Formula	Case	Theory	Remark	Shortest O–Ta bond length [Å]	Largest bonded O–Ta distance [Å]
Ta2O5 (amorphous, 4.7 surface OH per nm²)	surface O atom (bonded to 2 Ta; 1.9 Å below the adsorbate-free surface's top heavy atom) beside the adsorbed product of the step O-H* + O-AlMe(OiPr)* → (O)2Al(OiPr)* + CH4 (earlier: AlMe2(OiPr) monomer binds at O-H and loses Me as CH4), surface coverage 0.79 nm⁻²	r2SCAN+rVV10	one small patch, and a learned potential made the glass; the surface is metastable, as it has a lower form; the product may have lower forms	1.90	2.00